Computed values

Formula & System & Method & Remark & Result \\
\hline
pristine Cu(111) & Cl atom (bonded to Hf) of intact adsorbed HfCl4, coverage 1.14 per nm² & r²SCAN ΔSCF on r²SCAN+rVV10 geometries & not checked against measurements & core-level Cl 2p3/2 binding-energy shift (relative to Cl bonded to Hf in gaseous HfCl4, after adding the adsorbate-free surface's work function) -2.81 eV; initial-state part of the Cl 2p3/2 shift (relative to Cl bonded to Hf in gaseous HfCl4, after adding the adsorbate-free surface's work function) -0.72 eV; final-state (screening) part of the Cl 2p3/2 shift (relative to Cl bonded to Hf in gaseous HfCl4, after adding the adsorbate-free surface's work function) -2.09 eV \\
bare Ir(111) & Cl atom (bonded to Si, and to Ir of the surface; one of 3 alike) of intact adsorbed SiCl4, coverage 0.98 per nm² & PBEsol ΔSCF on r²SCAN+rVV10 geometries & not checked against measurements; at best metastable, as a reacted form is lower & core-level Cl 2p3/2 binding-energy shift (relative to Cl bonded to Si in gaseous SiCl4, after adding the adsorbate-free surface's work function) -2.65 eV \\
O-precovered Ru(0001) (0.25 ML, hcp sites, 2×2) & Cl atom (in ClHSi; bonded to Si, and to Ru of the surface) of reacted SiH2Cl2 (split into ClHSi (on O and Ru), H (on Ru) and Cl (on Ru)), coverage 0.99 per nm² & r²SCAN ΔSCF on r²SCAN+rVV10 geometries & not checked against measurements; other products may be lower & core-level Cl 2p3/2 binding-energy shift (relative to Cl bonded to Si in gaseous SiH2Cl2, after adding the adsorbate-free surface's work function) -2.41 eV; initial-state part of the Cl 2p3/2 shift (relative to Cl bonded to Si in gaseous SiH2Cl2, after adding the adsorbate-free surface's work function) 0.62 eV; final-state (screening) part of the Cl 2p3/2 shift (relative to Cl bonded to Si in gaseous SiH2Cl2, after adding the adsorbate-free surface's work function) -3.03 eV \\
AlN(0001), with three F for every four top Al atoms & Cl atom (bonded to Al of the surface) of reacted SiCl4 (split into Cl3Si (on F) and Cl (on Al)), coverage 1.00 per nm² & HSE06 ΔSCF on r²SCAN+rVV10 geometries & not checked against measurements; the slab has an unscreened polarization field; other products may be lower & core-level Cl 2p3/2 binding-energy shift (relative to Cl bonded to Si in gaseous SiCl4) -1.07 eV \\
pristine Mo(110) & Cl atom (in ClMoO; bonded to Mo, and to Mo of the surface) of reacted MoOCl4 (split into ClMoO (on Mo) and 3 × Cl (on Mo)), coverage 0.89 per nm² & PBEsol ΔSCF on r²SCAN+rVV10 geometries & not checked against measurements; other products may be lower & core-level Cl 2p3/2 binding-energy shift (relative to Cl bonded to Mo in gaseous MoOCl4, after adding the adsorbate-free surface's work function) -2.15 eV \\
surface-hydroxylated m-HfO₂(1̄11) (2.3 OH_t and 2.3 OH_br per nm²) & Cl atom (bonded to Al) of intact adsorbed AlCl3, coverage 0.76 per nm² & PBEsol ΔSCF on r²SCAN+rVV10 geometries & not checked against measurements & core-level Cl 2p3/2 binding-energy shift (relative to Cl bonded to Al in gaseous AlCl3) -3.45 eV \\
CH₃-terminated amorphous SiO₂ (4.1 Si-CH₃ nm⁻²) & Cl atom (in BCl2; bonded to B; one of 2 alike) of reacted BCl3 (split into CH3BCl2 (with CH3 from the slab, with no bond to the surface) and Cl (on Si)), coverage 0.69 per nm² & PBEsol ΔSCF on r²SCAN+rVV10 geometries & not checked against measurements; one small patch, and a learned potential made the glass; other products may be lower & core-level Cl 2p3/2 binding-energy shift (relative to Cl bonded to B in gaseous BCl3) -1.51 eV \\
bare NiSi(010), in the setting Pnma, whose b is the shortest axis & Cl atom (bonded to Zr, and to Ni of the surface) of intact adsorbed ZrCl4, coverage 0.89 per nm² & r²SCAN ΔSCF on r²SCAN+rVV10 geometries & not checked against measurements; the thin slab distorts; the surface is metastable, as it has a lower form; a bond of the surface opens & core-level Cl 2p3/2 binding-energy shift (relative to Cl bonded to Zr in gaseous ZrCl4, after adding the adsorbate-free surface's work function) -2.73 eV; initial-state part of the Cl 2p3/2 shift (relative to Cl bonded to Zr in gaseous ZrCl4, after adding the adsorbate-free surface's work function) -0.30 eV; final-state (screening) part of the Cl 2p3/2 shift (relative to Cl bonded to Zr in gaseous ZrCl4, after adding the adsorbate-free surface's work function) -2.43 eV \\
clean (101) face of TiO₂ in the anatase structure & Cl atom (bonded to Ti of the surface) of the adsorbed product of the step HfCl4 → HfCl3* + Cl*, coverage 0.86 per nm² & r²SCAN ΔSCF on r²SCAN+rVV10 geometries & not checked against measurements; the product may have lower forms & core-level Cl 2p3/2 binding-energy shift (relative to Cl bonded to Hf in gaseous HfCl4) -2.97 eV; initial-state part of the Cl 2p3/2 shift (relative to Cl bonded to Hf in gaseous HfCl4) -1.24 eV; final-state (screening) part of the Cl 2p3/2 shift (relative to Cl bonded to Hf in gaseous HfCl4) -1.73 eV \\
bare monoclinic ZrO2(-111) & Cl atom (bonded to 2 Zr of the surface) of reacted SiMe3Cl (split into C3H9Si (on O) and Cl (on Zr)), coverage 0.75 per nm² & r²SCAN ΔSCF on r²SCAN+rVV10 geometries & not checked against measurements; other products may be lower & core-level Cl 2p3/2 binding-energy shift (relative to Cl bonded to Si in gaseous SiMe3Cl) -2.18 eV; initial-state part of the Cl 2p3/2 shift (relative to Cl bonded to Si in gaseous SiMe3Cl) -0.43 eV; final-state (screening) part of the Cl 2p3/2 shift (relative to Cl bonded to Si in gaseous SiMe3Cl) -1.75 eV \\
bare a-InGaZnO₄ surface & Cl atom (bonded to Si, and to Zn of the surface) of intact adsorbed SiH2Cl2, coverage 0.86 per nm² & HSE06 ΔSCF on r²SCAN+rVV10 geometries & not checked against measurements; one small patch, and a learned potential made the glass; at best metastable, as a reacted form is lower & core-level Cl 2p3/2 binding-energy shift (relative to Cl bonded to Si in gaseous SiH2Cl2) 0.46 eV \\
bare NiAl(110) & Cl atom (bonded to Al and Ni of the surface) of reacted SiMe2Cl2 (split into C2H6ClSi (on Al and Ni) and Cl (on Al and Ni)), coverage 1.08 per nm² & PBEsol ΔSCF on r²SCAN+rVV10 geometries & not checked against measurements; other products may be lower & core-level Cl 2p3/2 binding-energy shift (relative to Cl bonded to Si in gaseous SiMe2Cl2, after adding the adsorbate-free surface's work function) -2.38 eV \\
Si(100)-(2×1), with one Cl on each dimer atom & Cl atom (bonded to Si of the surface) of reacted ClF3 (split into Cl (on Si) and 3 × F (on Si)), coverage 0.85 per nm² & HSE06 ΔSCF on r²SCAN+rVV10 geometries & not checked against measurements; other products may be lower & core-level Cl 2p3/2 binding-energy shift (relative to Cl bonded to 3 F in gaseous ClF3) -8.88 eV \\
clean CoSi₂(111) with the surface stacking sequence Si/Co/Si & Cl atom (in Cl5Si2; bonded to Si; one of 5 alike) of reacted Si2Cl6 (split into Cl5Si2 (on Co) and Cl (on Co and Si)), coverage 0.91 per nm² & r²SCAN ΔSCF on r²SCAN+rVV10 geometries & not checked against measurements; other products may be lower; a charge-transfer final state, so the main line may lie higher & core-level Cl 2p3/2 binding-energy shift (relative to Cl bonded to Si in gaseous Si2Cl6, after adding the adsorbate-free surface's work function) -2.08 eV; final-state (screening) part of the Cl 2p3/2 shift (relative to Cl bonded to Si in gaseous Si2Cl6, after adding the adsorbate-free surface's work function) -1.47 eV \\
clean TiN(100) & Cl atom (in Cl3Si; bonded to Si) of reacted SiCl4 (split into Cl3Si (on Ti) and Cl (on Ti)), coverage 0.86 per nm² & r²SCAN ΔSCF on r²SCAN+rVV10 geometries & not checked against measurements; other products may be lower; a charge-transfer final state, so the main line may lie higher & core-level Cl 2p3/2 binding-energy shift (relative to Cl bonded to Si in gaseous SiCl4, after adding the adsorbate-free surface's work function) -4.23 eV; final-state (screening) part of the Cl 2p3/2 shift (relative to Cl bonded to Si in gaseous SiCl4, after adding the adsorbate-free surface's work function) -2.00 eV \\
OH-terminated amorphous Al₂O₃ (7.2 OH nm⁻²) & Cl atom (no bond to the surface; accepting 3 H bonds from O) of reacted SiMe3Cl (split into C3H9Si (on O) and Cl (with no bond to the surface)), coverage 0.90 per nm² & PBEsol ΔSCF on r²SCAN+rVV10 geometries & not checked against measurements; one small patch, and a learned potential made the glass; the surface is metastable, as it has a lower form; other products may be lower & core-level Cl 2p3/2 binding-energy shift (relative to Cl bonded to Si in gaseous SiMe3Cl) -2.10 eV \\